DFT results

Q: What does SevenNet-l3i5 (machine-learned potential) give for Mn₅Au in P6̄2m?
A: The arithmetic mean of the Voigt and Reuss shear moduli is 27.67 GPa, the aggregate Young's modulus Y (VRH) is 63.26 GPa, the second-order elastic constant C11 is 62.02 GPa, the second-order elastic constant C12 is 20.06 GPa, the second-order elastic constant C13 is 1.30 GPa and the second-order elastic constant C33 is 97.66 GPa.

Task: estimate the PET-OMAD-S (machine-learned potential) result for LaInGa in P63/mmc.
Answer: arithmetic mean of the Voigt and Reuss shear moduli 27.29 GPa, aggregate Young's modulus Y (VRH) 70.10 GPa, second-order elastic constant C11 108.5 GPa, second-order elastic constant C12 44.29 GPa, second-order elastic constant C13 45.67 GPa and second-order elastic constant C33 48.95 GPa

Task: estimate the DFT (r2SCAN) result for SnGeS₂ in P4/mmm.
Answer: arithmetic mean of the Voigt and Reuss shear moduli 35.49 GPa, aggregate Young's modulus Y (VRH) 89.28 GPa, second-order elastic constant C11 104.5 GPa, second-order elastic constant C12 64.33 GPa, second-order elastic constant C13 14.72 GPa and second-order elastic constant C33 156.8 GPa

Task: estimate the DFT (r2SCAN) result for CrN₂ (chromium dinitride) in P6̄m2.
Answer: arithmetic mean of the Voigt and Reuss shear moduli 246.8 GPa, aggregate Young's modulus Y (VRH) 600.0 GPa, second-order elastic constant C11 549.2 GPa, second-order elastic constant C12 175.6 GPa and second-order elastic constant C13 165.7 GPa

Q: What does DFT (LDA) give for HgCd₄Te₅ in R3m?
A: The arithmetic mean of the Voigt and Reuss shear moduli is 15.12 GPa, the aggregate Young's modulus Y (VRH) is 40.84 GPa, the second-order elastic constant C11 is 69.78 GPa, the second-order elastic constant C12 is 35.35 GPa, the second-order elastic constant C13 is 31.24 GPa and the second-order elastic constant C33 is 73.47 GPa.

Task: estimate the EAM (force field) result for Co5Pt4 in I4/mmm.
Answer: arithmetic mean of the Voigt and Reuss shear moduli 62.91 GPa, aggregate Young's modulus Y (VRH) 172.4 GPa, second-order elastic constant C11 323.2 GPa, second-order elastic constant C12 134.9 GPa, second-order elastic constant C13 197.0 GPa and second-order elastic constant C33 286.3 GPa

Q: What does DFT (r2SCAN) give for CsYS₂ in P6₃/mmc?
A: The arithmetic mean of the Voigt and Reuss shear moduli is 26.92 GPa, the aggregate Young's modulus Y (VRH) is 67.30 GPa, the second-order elastic constant C11 is 82.16 GPa, the second-order elastic constant C12 is 27.21 GPa and the second-order elastic constant C13 is 24.12 GPa.

Q: What does PET-OMat-S (machine-learned potential) give for CsRbK₄I₆ in C2/m?
A: The arithmetic mean of the Voigt and Reuss shear moduli is 4.94 GPa, the aggregate Young's modulus Y (VRH) is 12.65 GPa, the Poisson's ratio νH in the Hill approximation is 0.281, the polycrystalline longitudinal sound velocity is 2.263 km s⁻¹, the isotropic aggregate VS is 1.249 km s⁻¹ and the elastic Debye temperature θD is 112.7 K.